First-principles data

Q: What does HSE06 hybrid DFT give for Cl at O's lattice site in an m-HfO2(010) stack between TiN(001) electrodes, excess O 3.7 nm⁻² (interface #1, 10.2 Å from the electrode's outermost atomic layer, in the monoclinic phase of HfO2, CN = 3 (Hf), 9.4×10¹³/cm²) (remark: one site in one model; includes a wider rearrangement of the stack; not checked against measurements)?
A: The defect formation energy for electrons exchanged with the electrode Fermi level, with respect to Cl2 and O2 molecules is 4.77 eV.